Zr3IrPdAuZn3 (space group P-6) by DFT (r2SCAN) → spectral reflectance R(λ) at 450 nm 55 %, spectral reflectance R(λ) at 550 nm 56 %, spectral reflectance R(λ) at 633 nm 55 %, spectral reflectance R(λ) at 650 nm 55 %
Ta3Sb (space group P4/mmm) by DFT (r2SCAN) → N(EF) 0.51 per eV per atom